First-principles data

RhScGe [Pnma], (010) face, t_film = 4.1 Å by PBEsol+DMFT => calculated bandgap 0.00 eV
GaRuZrSc [P4mm], neutral O_i center, supercell size: 32 atoms by HSE => D(E) averaged from about 0.4 eV below to about 0.4 eV above EF 0.241 states/eV per atom
NaCl-type AmP, (110) face, t_film = 8.0 Å by HLE17 => magnetic moment 3.00 μB per atom
Pb4S2SeTe [Pm], Sb_S center (site 1 of 2), sublattice concentration 1/8 by HSE => calculated largest Eg near the Fermi energy 0.516 eV, calculated energy of the lowest unoccupied state relative to the highest occupied state 0.000 eV